First-principles data

Task: estimate the r2SCAN on r2SCAN+rVV10 geometries result for a C atom (bonded to 3 H and O) of intact adsorbed SiMe3(OMe) on hydroxylated monoclinic HfO$_2$ ($\bar{1}$11) facet with 2.3 terminal OH and 2.3 μ-OH groups per nm² (surface coverage 0.76 nm⁻²) (remark: at best metastable, as a reacted form is lower).
Answer: ground-state partial charge on C from Bader analysis 0.47 e, QTAIM charge of C in the presence of the core hole, including the hole's charge -0.61 e and adsorbate's uptake of Bader electrons in response to core ionisation (overstates the charge transfer) 0.12

Q: What does r2SCAN on r2SCAN+rVV10 geometries give for a C atom (in CH3; bonded to 3 H, and to 3 Ru of the surface) of reacted ZnMe2 (split into CH3Zn (on Ru) and CH3 (on Ru)) on bare Ru(0001) (coverage 0.99 per nm²) (remark: other products may be lower)?
A: The ground-state partial charge on C from Bader analysis is -0.44 e, the QTAIM charge of C in the presence of the core hole, including the hole's charge is -1.20 e and the adsorbate's uptake of Bader electrons in response to core ionisation (overstates the charge transfer) is 0.69.